Heusler SnTiCo₂ (Fm3̄m) / DFT (PBEsol) / density: 8.72 g/cm³ / energy above competing phases: -15 meV/atom / states at Fermi level: 0.29 per eV per atom [expt.: density = 8.49 g/cm³ (AlCu2Mn type, X-ray density)]
Ba3Pb2Sn2Ge2 (P-1) / r2SCAN+rVV10 / density: 6.67 g/cm³ / energy above competing phases: 38 meV/atom / cohesive energy: 3.74 eV/atom / states at Fermi level: 0.02 per eV per atom
monoclinic Hf₃Eu₃Sb₄ (C2/m) / DFT (r2SCAN) / density: 8.22 g/cm³ / energy above competing phases: 75 meV/atom / cohesive energy: 4.45 eV/atom / states at Fermi level: 0.61 per eV per atom
monoclinic V₂CrFeAgCsO₉ (P2₁/m) / DFT (r2SCAN) / density: 4.22 g/cm³ / energy above competing phases: 35 meV/atom / cohesive energy: 5.24 eV/atom
orthorhombic Ti₃InN₃ (Pmmn) / DFT (r2SCAN) / density: 5.86 g/cm³ / energy above competing phases: 99 meV/atom / cohesive energy: 5.97 eV/atom / states at Fermi level: 0.39 per eV per atom
monoclinic ordered In₀.₂Al₀.₈As (P2₁) / r2SCAN+rVV10 / density: 4.19 g/cm³ / energy above competing phases: 3 meV/atom / cohesive energy: 3.85 eV/atom
CuZnNiO3 (C2) / r2SCAN+U / density: 6.81 g/cm³ / energy above competing phases: 74 meV/atom
tetragonal InY₄N₅ (I4/mmm) / DFT (r2SCAN) / density: 6.27 g/cm³ / energy above competing phases: 46 meV/atom / cohesive energy: 5.82 eV/atom
Sc6MnNi (R3m) / DFT (r2SCAN) / density: 3.69 g/cm³ / energy above competing phases: 84 meV/atom / cohesive energy: 4.08 eV/atom / states at Fermi level: 0.85 per eV per atom
orthorhombic Pd₆Ni₂Sb (Immm) / DFT (r2SCAN) / density: 11.01 g/cm³ / cohesive energy: 4.17 eV/atom / states at Fermi level: 0.619 per eV per atom
monoclinic CuNi₃Ge₃Si (Pm) / r2SCAN+rVV10 / density: 7.62 g/cm³ / energy above competing phases: 77 meV/atom / cohesive energy: 4.68 eV/atom / states at Fermi level: 0.30 per eV per atom
tetragonal AuPdGd₂Se₅ (P4̄m2) / r2SCAN+rVV10 / density: 7.71 g/cm³ / energy above competing phases: 92 meV/atom / cohesive energy: 4.59 eV/atom / states at Fermi level: 0.10 per eV per atom
rhombohedral Fe₄GeO₈ (R3m) / r2SCAN+U / density: 2.83 g/cm³ / energy above competing phases: 232 meV/atom
trigonal LuEr₂C₂ (P3m1) / DFT (r2SCAN) / density: 8.98 g/cm³ / energy above competing phases: 4 meV/atom / states at Fermi level: 0.36 per eV per atom
hexagonal Mo₅N₆ (P6₃/mcm) / DFT (r2SCAN) / density: 8.16 g/cm³ / cohesive energy: 5.64 eV/atom / states at Fermi level: 0.051 per eV per atom
monoclinic Mn₃Li₈Ge₄O₁₅ (Cm) / r2SCAN+U / density: 3.70 g/cm³ / energy above competing phases: 42 meV/atom